First-principles data

Hf5ZrRu6 (space group Cmmm), (010) surface, 13.6 Å film by HSE06 -> computed band gap 0.0 eV
CsCu2Cl2I(100) surface (space group P21/m), film thickness 14.1 Å by r²SCAN -> electron affinity 2.1 eV
Ba2Mn3As2O2 (space group I4/mmm), (100) surface, 3.9 Å film by PBEsol (remark: not the ground state) -> surface energy 1.0 J/m²
MgInF5 (space group C2/c), neutral F vacancy (site 1 of 3), 28-atom cell by TASK -> net spin moment of the cell 0.999 μB